Simulation summary

HSE06 predicts that the (111) surface of L12 PtNi3 in Pm-3m (4.2 Å film) has a density of states within about 0.2 eV of the Fermi level of 0.385 states/eV per atom, a spin polarisation near the Fermi level of -32.78 % and a largest spin moment on one atom of 1.279 μB.
r2SCAN predicts that AuSn2Sb(11-20) surface in R-3m (6.3 Å slab) has a density of states within about 0.2 eV of the Fermi level of 0.457 states/eV per atom.